Bi1 O6 Pb1 Pt1 (P312) by r2SCAN+rVV10 -> formation enthalpy -0.91 eV atom⁻¹